{"formula": "tetragonal BaTiO₃(001) thin film (space group P4mm) with platinum (001) top and bottom electrodes shorted together", "case": "13 cation planes thick, ending in TiO2, fcc Pt strained to fit the film, abrupt single-domain model", "xc": "r2SCAN+rVV10", "remark": "not checked against measurements; carriers spilled into the film in r2SCAN+rVV10, so barriers and fields reflect a pinned band edge, not the interface", "E⊥ in the film (normal to the film plane, negative if opposing P) [MV/cm]": -2.2}
{"formula": "(0001)-oriented WZ Al₀.₆₇Sc₀.₃₃N between two shorted SrRuO₃(001) electrodes terminated by RuO₂ planes", "case": "8 cation planes thick, ordered alloy with zigzag chains of the rarer cation, cubic perovskite SrRuO3 strained to fit the film, single domain", "xc": "r2SCAN+rVV10", "remark": "not checked against measurements; the electrode is strained by up to 6.2%; an electrode reconstructed; an interface reacted; a band edge is near the Fermi level in r2SCAN+rVV10, so carriers may spill into the film", "E⊥ in the film (normal to the film plane, negative if opposing P) [MV/cm]": -7.7}
{"formula": "orthorhombic (Pca2_1) HfO₂(001) ferroelectric capacitor with C-terminated TaC(111) electrodes at zero bias", "case": "8 cation planes thick, rock-salt TaC strained to fit the film, single domain, polarization counted from cubic fluorite", "xc": "r2SCAN+rVV10", "remark": "not checked against measurements; an electrode reconstructed; an interface reacted", "E⊥ in the film (normal to the film plane, negative if opposing P) [MV/cm]": 2.5}
{"formula": "(001)-oriented polar orthorhombic Hf₀.₅Zr₀.₅O₂ film (space group Pca2_1) between two short-circuited TaN(110) electrodes", "case": "8 cation layers, ordered alloy, rock-salt TaN strained to match the film, abrupt interfaces, single domain, polarization referenced to cubic fluorite", "xc": "TASK on r2SCAN+rVV10 geometries", "remark": "not checked against measurements", "E⊥ in the film (normal to the film plane, negative if opposing P) [MV/cm]": -4.0}